Simulation summary

DFT (PBEsol) run on Sn_4 cluster on TiN(111) with O at 100% of the next-layer N sites, most stable configuration found, no reaction with the surface (remark: the same calculation in r2SCAN+rVV10 missed its lab check; an idealized termination) finished: binding energy per atom against isolated adatoms (positive if bound) = -0.15 eV, energy to detach one atom as an isolated adatom = 0.46 eV, energy to split into adsorbed clusters of 2 and 2 atoms = 0.86 eV
r²SCAN+rVV10 run on a 5-atom Fe cluster on monolayer h-BN, lowest form found, unreacted with the surface (remark: this method missed its lab check) finished: binding energy per atom against isolated adatoms (positive if bound) = 1.98 eV, energy to detach one atom as an isolated adatom = 3.02 eV, energy per atom relative to the bulk metal = 2.51 eV, binding energy per atom against free atoms (positive if bound) = 2.37 eV, energy to split into adsorbed clusters of 3 and 2 atoms = 4.23 eV
DFT (PBEsol) run on a 6-atom Ir cluster on Si(111), with one CH3 on each top Si atom, lowest form found, unreacted with the surface (remark: the same calculation in r2SCAN+rVV10 missed its lab check; may include a change of the surface itself; an atom lies within the surface; includes the cost of raising sunken adatoms to the surface; a larger cell may hold a lower, longer shape; rests on an intact structure that is metastable against reacting with the surface; a cluster changed between flat and heaped in this method; the flat form isn't level) finished: binding energy per atom against isolated adatoms (positive if bound) = -1.85 eV
DFT (PBEsol) run on Zn_5 on clean tetragonal W2N(001) (β-Mo2N structure), most stable configuration found, no reaction with the surface (remark: the same calculation in r2SCAN+rVV10 missed its lab check; the surface is metastable, as it has a lower form) finished: binding energy per atom against isolated adatoms (positive if bound) = 0.08 eV, energy to detach one atom as an isolated adatom = 0.32 eV, energy per atom relative to the bulk metal = -0.51 eV, binding energy per atom against free atoms (positive if bound) = 2.09 eV, energy to split into adsorbed clusters of 3 and 2 atoms = 1.22 eV
DFT (PBEsol) run on 5-atom Ag cluster on the hydroxylated m-HfO2 (-111) surface, with terminal and bridging OH coverages of 2.3 and 2.3 nm⁻², most stable configuration found, no reaction with the surface (remark: the same calculation in r2SCAN+rVV10 missed its lab check) finished: binding energy per atom against isolated adatoms (positive if bound) = 1.19 eV, energy to detach one atom as an isolated adatom = 1.20 eV, energy per atom relative to the bulk metal = 1.26 eV, binding energy per atom against free atoms (positive if bound) = 1.83 eV, energy to split into adsorbed clusters of 3 and 2 atoms = 1.04 eV
r²SCAN+rVV10 run on Zn4 cluster adsorbed on monolayer MoS2, most stable configuration found, no reaction with the surface (remark: this method missed its lab check) finished: binding energy per atom against isolated adatoms (positive if bound) = 0.32 eV, energy to detach one atom as an isolated adatom = 0.43 eV, energy per atom relative to the bulk metal = 1.17 eV, binding energy per atom against free atoms (positive if bound) = 0.51 eV, energy to split into adsorbed clusters of 2 and 2 atoms = 0.78 eV
rev-vdW-DF2 run on a 3-atom Fe cluster on monolayer 1T-PtSe2, lowest form found, unreacted with the surface (remark: the same calculation in r2SCAN+rVV10 missed its lab check; rests on an intact structure that is metastable against reacting with the surface) finished: binding energy per atom against isolated adatoms (positive if bound) = 0.53 eV, energy per atom relative to the bulk metal = 2.16 eV, binding energy per atom against free atoms (positive if bound) = 2.87 eV
HSE06+D3(BJ)//r²SCAN+rVV10 run on Nb4 cluster adsorbed on monolayer MoTe2, most stable configuration found, no reaction with the surface (remark: the same calculation in r2SCAN+rVV10 missed its lab check; rests on an intact structure that is metastable against reacting with the surface) finished: binding energy per atom against isolated adatoms (positive if bound) = 1.68 eV, energy to split into adsorbed clusters of 2 and 2 atoms = 4.07 eV
rev-vdW-DF2 run on Sb5 cluster adsorbed on monolayer MoSe2, most stable configuration found, no reaction with the surface (remark: the same calculation in r2SCAN+rVV10 missed its lab check) finished: binding energy per atom against isolated adatoms (positive if bound) = 2.11 eV, energy to detach one atom as an isolated adatom = 1.57 eV, binding energy per atom against free atoms (positive if bound) = 2.43 eV, energy to split into adsorbed clusters of 3 and 2 atoms = 2.11 eV
DFT (PBEsol) run on Nb cluster with 6 atoms on Ag(111), most stable configuration found, no reaction with the surface (remark: the same calculation in r2SCAN+rVV10 missed its lab check) finished: binding energy per atom against isolated adatoms (positive if bound) = 2.73 eV, energy to detach one atom as an isolated adatom = 3.22 eV, energy per atom relative to the bulk metal = 1.88 eV, energy to split into adsorbed clusters of 4 and 2 atoms = 2.38 eV, energy to split into adsorbed clusters of 3 and 3 atoms = 2.82 eV
r²SCAN+rVV10 run on supported Ti_6 cluster on bare β-phase Mo2N(001), most stable configuration found, no reaction with the surface (remark: this method missed its lab check; rests on an intact structure that is metastable against reacting with the surface; the slab's magnetism may be an artefact) finished: binding energy per atom against isolated adatoms (positive if bound) = 0.62 eV, energy to detach one atom as an isolated adatom = 1.03 eV
RPBE run on a 4-atom Fe cluster on bare CoSi2(111), ending in a Si-Co-Si trilayer, lowest form found, unreacted with the surface (remark: the same calculation in r2SCAN+rVV10 missed its lab check; its magnetic state differs between methods; the flat form isn't level) finished: binding energy per atom against isolated adatoms (positive if bound) = -0.52 eV, energy to detach one atom as an isolated adatom = -0.36 eV, energy per atom relative to the bulk metal = -0.04 eV, binding energy per atom against free atoms (positive if bound) = 4.31 eV, energy to split into adsorbed clusters of 2 and 2 atoms = 1.00 eV
RPBE run on supported Mg_3 cluster on bare θ-TaN(0001), Ta-terminated, most stable configuration found, no reaction with the surface (remark: the same calculation in r2SCAN+rVV10 missed its lab check) finished: binding energy per atom against isolated adatoms (positive if bound) = -0.06 eV, energy to detach one atom as an isolated adatom = -0.06 eV, energy per atom relative to the bulk metal = -0.54 eV, binding energy per atom against free atoms (positive if bound) = 1.87 eV
DFT (PBEsol) run on Mo_2 cluster on the clean IrO2(110) surface, most stable configuration found, no reaction with the surface (remark: the same calculation in r2SCAN+rVV10 missed its lab check; may include a change of the surface itself; rests on an intact structure that is metastable against reacting with the surface; the thin slab distorts) finished: binding energy per atom against isolated adatoms (positive if bound) = 0.63 eV, energy to detach one atom as an isolated adatom = 1.27 eV, energy per atom relative to the bulk metal = 0.83 eV, binding energy per atom against free atoms (positive if bound) = 6.29 eV
HSE06+D3(BJ)//r²SCAN+rVV10 run on Nb6 cluster adsorbed on monolayer WSe2, most stable configuration found, no reaction with the surface (remark: the same calculation in r2SCAN+rVV10 missed its lab check; the intact adatom is only metastable) finished: binding energy per atom against isolated adatoms (positive if bound) = 2.40 eV
r²SCAN+rVV10 run on Mn cluster with 2 atoms on Rh(111), most stable configuration found, no reaction with the surface (remark: this method missed its lab check; the slab's magnetism may be an artefact) finished: binding energy per atom against isolated adatoms (positive if bound) = 0.00 eV, energy to detach one atom as an isolated adatom = 0.00 eV, binding energy per atom against free atoms (positive if bound) = 3.72 eV
r²SCAN+rVV10 run on Bi_4 cluster on the clean RuAl(110) surface, most stable configuration found, no reaction with the surface (remark: this method missed its lab check; the program warned about an electronic state; the slab's magnetism may be an artefact) finished: binding energy per atom against isolated adatoms (positive if bound) = 0.08 eV, energy to detach one atom as an isolated adatom = 0.20 eV, binding energy per atom against free atoms (positive if bound) = 3.94 eV, energy to split into adsorbed clusters of 2 and 2 atoms = 0.22 eV
DFT (PBEsol) run on Ru_5 on clean rutile TiO2(110), most stable configuration found, no reaction with the surface (remark: the same calculation in r2SCAN+rVV10 missed its lab check; the intact adatom is only metastable; depends on the slab's thickness) finished: binding energy per atom against isolated adatoms (positive if bound) = 1.72 eV, energy to detach one atom as an isolated adatom = 2.56 eV
rev-vdW-DF2 run on In_4 cluster on the clean InP(110) surface, most stable configuration found, no reaction with the surface (remark: the same calculation in r2SCAN+rVV10 missed its lab check; the flat form isn't level) finished: binding energy per atom against isolated adatoms (positive if bound) = 0.29 eV, energy to detach one atom as an isolated adatom = 0.51 eV, binding energy per atom against free atoms (positive if bound) = 2.27 eV, energy to split into adsorbed clusters of 2 and 2 atoms = 0.72 eV
r²SCAN+rVV10 run on Al_6 cluster on the clean TaC(100) surface, most stable configuration found, no reaction with the surface (remark: this method missed its lab check) finished: binding energy per atom against isolated adatoms (positive if bound) = 0.32 eV, energy per atom relative to the bulk metal = 0.07 eV, binding energy per atom against free atoms (positive if bound) = 3.67 eV, energy to split into adsorbed clusters of 4 and 2 atoms = 0.10 eV, energy to split into adsorbed clusters of 3 and 3 atoms = 0.32 eV
DFT (PBEsol) run on 2-atom Co cluster on clean Ge(100), p(2×2) asymmetric-dimer reconstruction, lowest energy found, reactions with the surface allowed (remark: the same calculation in r2SCAN+rVV10 missed its lab check; may include a change of the surface itself; an atom lies within the surface; it reacts with the surface, and a lower structure may well be missing) finished: binding energy per atom against isolated adatoms (positive if bound) = -0.08 eV
r²SCAN+rVV10 run on a 2-atom W cluster on bare monoclinic WO3(001), lowest form found, unreacted with the surface (remark: this method missed its lab check; may include a change of the surface itself; an atom lies within the surface; rests on an intact structure that is metastable against reacting with the surface) finished: binding energy per atom against isolated adatoms (positive if bound) = -0.64 eV, energy to detach one atom as an isolated adatom = -1.27 eV, energy per atom relative to the bulk metal = 2.47 eV, binding energy per atom against free atoms (positive if bound) = 5.89 eV
DFT (PBEsol) run on Re_3 cluster on the clean RuO2(110) surface, lowest energy found, reactions with the surface allowed (remark: the same calculation in r2SCAN+rVV10 missed its lab check; it reacts with the surface, and a lower structure may well be missing; the slab's magnetism may be an artefact) finished: binding energy per atom against isolated adatoms (positive if bound) = 0.24 eV, energy per atom relative to the bulk metal = 0.69 eV, binding energy per atom against free atoms (positive if bound) = 8.10 eV